Task: estimate the r2SCAN+rVV10 result for Cs$_2$NaNi$_3$RhTe$_6$ [R$\bar{3}$m].
Answer: density 5.95 g/cm³, energy above competing phases 54 meV/atom and cohesive energy 3.52 eV/atom

Task: estimate the DFT (r2SCAN) result for K2PdV2O7 [C2/c].
Answer: density 3.47 g/cm³, energy above competing phases 30 meV/atom and cohesive energy 5.09 eV/atom

Task: estimate the HSE06+D3 result for SnSe [R$\bar{3}$m].
Answer: density 6.12 g/cm³
Measurements on SnSe (orthorhombic, Pnma) find a density of 6.179 g/cm³ (300 K).

Q: What does DFT (r2SCAN) give for BeSiO$_3$ [Cc]?
A: The density is 2.68 g/cm³, the energy above competing phases is 92 meV/atom and the cohesive energy is 6.32 eV/atom.

Q: What does DFT (r2SCAN) give for Mo$_2$Tc$_5$Ge$_2$ [Cmcm]?
A: The density is 10.59 g/cm³, the cohesive energy is 5.66 eV/atom and the states at Fermi level is 0.578 per eV per atom.

Task: estimate the DFT (r2SCAN) result for FeIn [P4/mmm].
Answer: density 8.54 g/cm³, energy above competing phases 236 meV/atom, cohesive energy 3.30 eV/atom and states at Fermi level 0.11 per eV per atom

Task: estimate the DFT (r2SCAN) result for Li2BeSiO4 [P21/c].
Answer: density 2.68 g/cm³, energy above competing phases 18 meV/atom and cohesive energy 5.69 eV/atom
Experiment gives Li2BeSiO4 (liberite, Pc) a density of 2.69 g/cm³ (from X-ray cell).

Task: estimate the r2SCAN+U result for BiVO$_3$ [P2$_1$/c].
Answer: density 8.51 g/cm³ and energy above competing phases 57 meV/atom

Q: What does DFT (r2SCAN) give for Ca$_2$LaTaO$_6$ [P2$_1$]?
A: The density is 6.04 g/cm³, the energy above competing phases is -16 meV/atom and the cohesive energy is 6.76 eV/atom.

Q: What does r2SCAN+rVV10 give for Cu2Al2Te3Se [C2]?
A: The density is 5.22 g/cm³, the energy above competing phases is 13 meV/atom and the cohesive energy is 3.70 eV/atom.

Task: estimate the DFT (PBEsol) result for LaInTe [P4/nmm].
Answer: density 7.13 g/cm³, energy above competing phases 112 meV/atom and states at Fermi level 0.74 per eV per atom

Q: What does DFT (r2SCAN) give for Ca$_3$Mg$_6$Ge$_2$Si$_3$ [P6$_3$/m]?
A: The density is 2.70 g/cm³, the energy above competing phases is 34 meV/atom and the cohesive energy is 3.16 eV/atom.